Computed values

1. bare AlN(10-10), C atom (in C2H6N; bonded to 3 H and N; C-N 1.45 Å) of reacted ZrCp(NMe2)3 (split into C9H17N2Zr (on Al and N) and C2H6N (on Al)), coverage 0.59 per nm²: r2SCAN ΔSCF on r2SCAN+rVV10 geometries (remark: its lab check passed, but had no case like this; other products may be lower) core-level C 1s binding energy (from the vacuum level of the adsorbate-free surface, calibrated to one measured line) 289.98 eV
2. hydroxylated m-ZrO2(-111) with 4.5 bridging OH/nm², band of the bend of OH bonded to Hf and two Zr (the higher in wavenumber of 2 such; one mode per cell) at the reacting site before the step O-H* + O-HfCl3* → (O)2HfCl2* + HCl (earlier: HfCl4 binds at O-H and loses Cl as HCl), simulation cell of 1.3 nm²: rev-vdW-DF2 (remark: such values missed their lab check in r2SCAN+rVV10) harmonic wavenumber 857 cm-1
3. bare Co(0001), surface Co atom (bonded to 9 Co, and to C and W of the adsorbate; level with the adsorbate-free surface's top heavy atom) beside the adsorbed product of the step W(CO)5* → W(CO)4* + CO* (earlier: W(CO)6 dissociates at its bond to CO), coverage 1.19 per nm²: r2SCAN+rVV10 (remark: the product may have lower forms) shortest bond length Co-Co 2.40 Å, longest bond length Co-Co 2.53 Å, bond length Co-C (to the adsorbate) 1.95 Å, bond length Co-W (to the adsorbate) 2.53 Å
4. amorphous Nb2O5, reaction Nb-O + HCl → Nb-Cl + H-O of one molecule with one Nb-O bond, at one 2.09 Å bond picked for a low transition state, with the attacked Nb bonded to 5 O, and the leaving O to 2 Nb at an angle of 127° to the bond, in the product: r2SCAN+rVV10 (remark: a learned potential made the glass; other bonds change too; the molecule falls apart with no barrier; the attacked bond doesn't fully break) distance from the attacked Nb to the leaving O 2.32 Å, distance from the attacked Nb to the molecule's Cl 2.60 Å, distance from the molecule's Cl to the transferred H 2.46 Å, distance from the leaving O to the transferred H 0.97 Å